First-principles data

r²SCAN gives the H_i^0 defect in MgZnGe3O8 (Cm) (26-atom supercell) a maximum atomic displacement in the host lattice of 0.224 Å.